Simulation summary

Crystal & Space group & System & Functional & Remark & Result \\
\hline
Zr3Mo3Bi2 & R32 & - & revPBE & doubtful & mean density of states in a window of roughly ±0.2 eV centred on E$_F$ 0.623 states/eV per atom \\
Pd$_5$CoFe$_2$ & P4/mmm & - & DFT (PBEsol) & doubtful: the average over energy may be far from the value at the Fermi level itself, and can even change the other way & mean density of states in a window of roughly ±0.2 eV centred on E$_F$ 0.698 states/eV per atom; spin polarization near the Fermi level -54.75 % \\
Al$_6$FeMo & C2/m & +2.4% biaxial strain in the (100) plane, other dimensions held & DFT-LDA & - & mean density of states in a window of roughly ±0.2 eV centred on E$_F$ 0.540 states/eV per atom; strain energy 16.59 meV atom⁻¹; average of the two in-plane principal stresses (tension taken as positive) 7.696 GPa \\
WSnSe$_5$ & I4mm & - & DFT (PBEsol) & - & mean density of states in a window of roughly ±0.2 eV centred on E$_F$ 0.399 states/eV per atom \\
ReSTe & - & atomically thin sheet & vdW-DF-cx & - & mean density of states in a window of roughly ±0.2 eV centred on E$_F$ 0.797 states/eV per atom; mean 2D Young's modulus 90.57 N/m \\
CuMgPBr & P4/mmm & - & PBEsol+SOC & - & mean density of states in a window of roughly ±0.2 eV centred on E$_F$ 0.615 states/eV per atom; average band velocity magnitude at E$_F$ 4.148 10⁵ m/s \\
TiGeSi & F222 & +3% uniaxial strain along [100], other dimensions held & DFT (PBE) & - & mean density of states in a window of roughly ±0.2 eV centred on E$_F$ 0.356 states/eV per atom \\
ScMg$_4$Na & F$\bar{4}$3m & +2.4% uniaxial strain along [111], other dimensions held & DFT (PBE) & - & mean density of states in a window of roughly ±0.2 eV centred on E$_F$ 0.800 states/eV per atom \\
NiPd$_2$IrGe$_2$ & P$\bar{4}$m2 & - & WC & - & mean density of states in a window of roughly ±0.2 eV centred on E$_F$ 0.389 states/eV per atom \\
Au$_3$Li & I4/mmm & +2.25% biaxial strain in the (001) plane & DFT (PBEsol) & - & mean density of states in a window of roughly ±0.2 eV centred on E$_F$ 0.273 states/eV per atom; average band velocity magnitude at E$_F$ 9.986 10⁵ m/s \\
Li2InSi & P63/mmc & at 2 GPa & DFT (PBEsol) & - & mean density of states in a window of roughly ±0.2 eV centred on E$_F$ 0.475 states/eV per atom \\
SnMnN$_2$ & P3m1 & -1.5% biaxial strain in the (0001) plane & DFT-LDA & doubtful & mean density of states in a window of roughly ±0.2 eV centred on E$_F$ 0.505 states/eV per atom; spin polarization near the Fermi level -39.84 % \\
Ni$_3$CoFe$_2$Mn$_2$ & P4mm & at 5 GPa & WC & - & mean density of states in a window of roughly ±0.2 eV centred on E$_F$ 1.184 states/eV per atom; maximum site-projected spin moment 2.263 Bohr magnetons \\
TaSnTe4 & - & sheet & DFT (PBEsol) & - & mean density of states in a window of roughly ±0.2 eV centred on E$_F$ 0.280 states/eV per atom \\
Ta$_2$NbTi$_2$Si$_5$ & R3m & - & r²SCAN+D3(BJ)-ATM & - & mean density of states in a window of roughly ±0.2 eV centred on E$_F$ 0.509 states/eV per atom \\
Cu$_3$Au$_7$ & C2 & +3% biaxial strain in the (100) plane & WC & doubtful: the k-mesh, or the interpolation on it, may be too coarse & mean density of states in a window of roughly ±0.2 eV centred on E$_F$ 0.353 states/eV per atom \\